r2SCAN predicts that PdGa2O5 in P2/m has a mass density of 6.12 g cm⁻³, a decomposition energy (negative if stable) of 12 meV/atom and an atomization energy per atom of 4.46 eV per atom.
r2SCAN predicts that Mn4ZnGa3 in C2 has a mass density of 7.09 g cm⁻³, a decomposition energy (negative if stable) of 150 meV/atom, an atomization energy per atom of 2.92 eV per atom and a density of states at the Fermi level of 0.54 per eV per atom.
PBEsol gives Ti5Co2AuC5 in Pmma a mass density of 7.33 g cm⁻³, a decomposition energy (negative if stable) of 69 meV/atom and a density of states at the Fermi level of 0.42 per eV per atom.
r2SCAN gives SrTiO2(TeO3) in P21/c a mass density of 5.17 g cm⁻³ and an atomization energy per atom of 5.38 eV per atom.
r2SCAN gives LaRhAl4Si2 in R-3m a mass density of 4.26 g cm⁻³, a decomposition energy (negative if stable) of 70 meV/atom, an atomization energy per atom of 4.75 eV per atom and a density of states at the Fermi level of 0.28 per eV per atom.
r2SCAN+rVV10 gives NaSrCd2GeBi in P21/m a mass density of 6.36 g cm⁻³, an atomization energy per atom of 2.50 eV per atom and a density of states at the Fermi level of 0.011 per eV per atom.
r2SCAN+rVV10 gives FeScSe3 in Cmc21 a mass density of 4.62 g cm⁻³, a decomposition energy (negative if stable) of 65 meV/atom and an atomization energy per atom of 4.56 eV per atom.
r2SCAN gives SrLa in I-4m2 a mass density of 4.06 g cm⁻³, an atomization energy per atom of 2.71 eV per atom and a density of states at the Fermi level of 1.00 per eV per atom.